DFT results

Formula & Symmetry & Case & Theory & Defect formation energy [eV] \\
\hline
W3MoS8 & No. 187 & neutral S vacancy defect (v_S), S-rich growth conditions & r2SCAN+D4 & 3.08 \\
Na2AgMoCl6 & No. 163 & neutral Ag vacancy defect (v_Ag), Ag-rich growth conditions & r2SCAN+rVV10 & 0.74 \\
Sr14Ni7O27 & No. 150 & neutral O vacancy defect (v_O), O-rich growth conditions & r²SCAN & 1.59 \\
AgCrSe2 & No. 160 & neutral Ag vacancy defect (v_Ag), Ag-rich growth conditions & r2SCAN+rVV10 & 0.25 \\
Ba3Ru2O7 & No. 139 & neutral O vacancy defect (v_O), O-rich growth conditions & r²SCAN & 3.82 \\
TiGe3O8 & No. 152 & neutral O vacancy defect (v_O), O-rich growth conditions & HSE06 & 3.17 \\
Sc3AlN2 & No. 194 & neutral Al vacancy defect (v_Al), Al-rich growth conditions & r²SCAN & 2.03 \\
K2ZnSe2 & No. 72 & neutral Zn vacancy defect (v_Zn), Zn-rich growth conditions & r2SCAN+rVV10 & 3.33 \\
Ba2AgSb & No. 225 & neutral Ag vacancy defect (v_Ag), Ag-rich growth conditions & r2SCAN+rVV10 & 0.13 \\
Li2MgHf2N4 & No. 6 & neutral N vacancy defect (v_N), N-rich growth conditions & r²SCAN & 4.42 \\
YIrZn & Cmcm & neutral Zn vacancy, Zn-rich & r²SCAN & 1.95 \\
SrPd3Se4 & No. 223 & neutral Se vacancy defect (v_Se), Se-rich growth conditions & r²SCAN & 2.30 \\
PdZrO4 & No. 65 & neutral O vacancy defect (v_O), O-rich growth conditions & r²SCAN & 2.06 \\
Hf7Ta2C4N5 & Fm-3m & neutral N vacancy, N-rich & r²SCAN & 1.76 \\
Mg35Mn4GeO40 & No. 8 & neutral Mn vacancy defect (v_Mn), Mn-rich growth conditions & r2SCAN+U & 0.13 \\
Ti4C3N & No. 166 & neutral N vacancy defect (v_N), N-rich growth conditions & r²SCAN & 2.73 \\
Pt2GaSe6 & No. 12 & neutral Se vacancy defect (v_Se), Se-rich growth conditions & r2SCAN+D4 & 0.76 \\
Pt8Al & No. 65 & neutral Pt vacancy defect (v_Pt), Pt-rich growth conditions & r²SCAN & 0.40 \\
CuZnTaTe4 & No. 23 & neutral Te vacancy defect (v_Te), Te-rich growth conditions & r2SCAN+rVV10 & 2.97 \\
Fe3NiAl4 & P4/mmm & neutral Fe vacancy, Fe-rich & r²SCAN & 1.16 \\
SmAgTe2 & P-421m & neutral Te vacancy, Te-rich & r2SCAN+rVV10 & 3.18 \\
YIr3 & No. 194 & neutral Ir vacancy defect (v_Ir), Ir-rich growth conditions & r²SCAN & 0.33 \\
TlAc3O3 & No. 12 & neutral O vacancy defect (v_O), O-rich growth conditions & r2SCAN+rVV10 & 5.98 \\
pyrochlore In2Ge2O7 & - & neutral O vacancy defect (v_O), O-rich growth conditions & r²SCAN & 4.44 \\